DFT results

| Crystal | Space group | Method | B_0 [GPa] | experiment |
|---|---|---|---|---|
| Pd (palladium) | R-3m, #166 | PET-OMAD-S (machine-learned potential) | 197 | Pd (phase not stated): bulk modulus 191.7 GPa (single crystal, 260 K, from cubic single-crystal elastic constants) |
| Bi2S4Sr | Cmcm, #63 | PET-OMat-S (machine-learned potential) | 54 | - |
| AlAs2In3Sb2 | Pmm2, #25 | PBEsol | 51 | - |
| AsRb | Cmcm, #63 | PBEsol | 17 | - |
| InNiRuSc | F-43m, #216 | PBEsol | 155 | - |
| H2Mg2Te | I4/mmm, #139 | PBEsol | 58 | - |
| AgF6PtRb | P312, #149 | PBEsol | 22 | - |
| Co2CuTi3 | P-3m1, #164 | EAM (force field) | 124 | - |